DFT (r2SCAN) run on CaV2O5 [P2_1/m, No. 11], Ba dopant on a Ca site (Ba_Ca), sublattice concentration 1/4 finished: lattice parameter a = 4.959 Å, b-axis length = 3.658 Å, c = 11.27 Å, avg. dopant–NN distance (8 neighbors) = 2.694 Å, atomic volume change ΔΩ/Ω0 = 2.685 %
DFT (r2SCAN) run on YCu2Al3 [P6/mmm, No. 191], Hg dopant on an Al site (Hg_Al), sublattice concentration 1/18 finished: lattice parameter a = 5.322 Å, c = 4.045 Å, avg. dopant–NN distance (8 neighbors) = 2.675 Å, atomic volume change ΔΩ/Ω0 = 0.920 %
DFT (r2SCAN) run on Zr7TiN8 [P4/mmm], Nb substituting for Zr (site 2 of 3), 1 in 14 finished: lattice parameter a = 6.417 Å, c = 4.544 Å, avg. dopant–NN distance (6 neighbors) = 2.281 Å, atomic volume change ΔΩ/Ω0 = -0.739 %
r²SCAN+rVV10 run on galena (PbS) [Fm-3m] finished: lattice parameter a = 5.947 Å, D_calc = 7.557 g/cm3, mean NN distance = 2.973 Å, average bond length from Pb to its 6 closest atoms = 2.973 Å; vs expt.: a = 5.9 Å (FCC), density 7.5 g/cm³ (300 K)
DFT (r2SCAN) run on BiSbTe [Pnma] finished: lattice parameter a = 8.548 Å, b-axis length = 4.266 Å, c = 11.41 Å
DFT (r2SCAN) run on LaY5N6 [C2/m, No. 12], Sr dopant on an Y site (Sr_Y) (site 2 of 3), sublattice concentration 1/20 finished: lattice parameter a = 6.101 Å, b-axis length = 10.57 Å, c = 6.102 Å, avg. dopant–NN distance (6 neighbors) = 2.631 Å, atomic volume change ΔΩ/Ω0 = 0.913 %
DFT (r2SCAN) run on Mn2Fe5Co [I4/mmm, No. 139], Ru dopant on a Co site (Ru_Co), sublattice concentration 1/4 finished: lattice parameter a = 5.839 Å, c = 5.854 Å, avg. dopant–NN distance (8 neighbors) = 2.598 Å, atomic volume change ΔΩ/Ω0 = 1.510 %
hybrid DFT (HSE06) run on Rb2NaMnO4 [P2_1/m, No. 11], N dopant on an O site (N_O) (site 1 of 3), sublattice concentration 1/16 finished: lattice parameter a = 6.015 Å, b-axis length = 6.016 Å, c = 7.867 Å, mean dopant–nearest-neighbour distance = 1.569 Å, atomic volume change ΔΩ/Ω0 = 0.452 %
DFT (r2SCAN) run on corundum-type In2O3 [R-3c], Re substituting for In, 1 in 16 finished: lattice parameter a = 5.517 Å, c = 14.54 Å, avg. dopant–NN distance (6 neighbors) = 2.054 Å, atomic volume change ΔΩ/Ω0 = 0.204 %
DFT (r2SCAN) run on Ba2V5O9 [P4/mmm], N substituting for O (site 4 of 4), 1 in 18 finished: lattice parameter a = 3.924 Å, c = 11.73 Å, avg. dopant–NN distance (3 neighbors) = 1.888 Å, atomic volume change ΔΩ/Ω0 = 0.252 %
DFT (r2SCAN) run on ordered Mg0.25Cd0.75S [P3m1, No. 156] finished: lattice parameter a = 4.132 Å, c = 13.41 Å
DFT (r2SCAN) run on CaY2SnO6 [R3] finished: lattice parameter a = 5.678 Å, c = 14.92 Å
DFT (PBEsol) run on GeTe2 [I-4, No. 82] finished: lattice parameter a = 5.807 Å, c = 11.17 Å
DFT (PBEsol) run on monoclinic EuI2, S dopant on an I site (S_I) (4-fold site), sublattice concentration 1/16 finished: lattice parameter a = 7.396 Å, b-axis length = 7.979 Å, c = 7.662 Å, avg. dopant–NN distance (4 neighbors) = 2.880 Å, atomic volume change ΔΩ/Ω0 = -3.411 %
DFT (PBEsol) run on Fe6CoPd5 [Immm, No. 71] finished: lattice parameter a = 3.754 Å, b-axis length = 7.303 Å, c = 11.22 Å, D_calc = 9.996 g/cm3, mean NN distance = 2.569 Å, minimum interatomic distance = 2.545 Å
r²SCAN+rVV10 run on SrBi2O4 [C2/m, No. 12], Pd dopant on a Bi site (Pd_Bi) (site 2 of 2), Pd doping level: 12.5% finished: lattice parameter a = 18.88 Å, b-axis length = 4.271 Å, c = 5.910 Å, avg. dopant–NN distance (4 neighbors) = 1.987 Å, atomic volume change ΔΩ/Ω0 = -4.234 %
DFT (r2SCAN) run on BaPd2S4 [P2_1/m, No. 11], Sb dopant on a S site (Sb_S) (next to 1 S), sublattice concentration 1/16 finished: lattice parameter a = 6.868 Å, b-axis length = 6.885 Å, c = 7.166 Å, mean dopant–nearest-neighbour distance = 2.455 Å, atomic volume change ΔΩ/Ω0 = 1.864 %
hybrid DFT (HSE06) run on Ba2MgS2Br2 [Fmmm] finished: lattice parameter a = 4.963 Å, c = 16.66 Å, D_calc = 4.231 g/cm3, mean NN distance = 2.826 Å, average bond length from Ba to its 14 closest atoms = 3.625 Å
DFT (r2SCAN) run on Ac [Fm-3m, No. 225] finished: lattice parameter a = 5.693 Å, D_calc = 8.173 g/cm3, mean NN distance = 4.026 Å, average bond length from Ac to its 12 closest atoms = 4.026 Å; vs expt.: Ac (fcc, Fm-3m): density 10.1 g/cm³
r²SCAN+rVV10 run on W3MoSe4Te4 [P-6m2, No. 187], Sb dopant on a Mo site (Sb_Mo), sublattice concentration 1/4 finished: lattice parameter a = 3.465 Å, c = 27.19 Å, avg. dopant–NN distance (6 neighbors) = 2.686 Å, atomic volume change ΔΩ/Ω0 = 2.085 %
DFT (r2SCAN) run on Ti5In2As [Fmmm, No. 69] finished: lattice parameter a = 5.793 Å, b-axis length = 5.794 Å, c = 16.46 Å, D_calc = 6.539 g/cm3, mean NN distance = 2.807 Å, average bond length from As to its 12 closest atoms = 2.817 Å
DFT (r2SCAN) run on Ti3TaAl4 [P4/mmm, No. 123], Si dopant on an Al site (Si_Al) (next to 4 Al and 8 Ti), sublattice concentration 1/16 finished: lattice parameter a = 2.807 Å, c = 16.29 Å, avg. dopant–NN distance (12 neighbors) = 2.792 Å, atomic volume change ΔΩ/Ω0 = -0.762 %
DFT (r2SCAN) run on YSc5P6 [C2/m, No. 12] finished: lattice parameter a = 6.598 Å, b-axis length = 11.43 Å, c = 6.601 Å, D_calc = 3.535 g/cm3, mean NN distance = 2.657 Å, cell angle beta (conventional cell) = 109.5 deg
r²SCAN+rVV10 run on MnC2N2S2 [P-1, No. 2] finished: lattice parameter a = 3.843 Å, b-axis length = 5.655 Å, c = 6.098 Å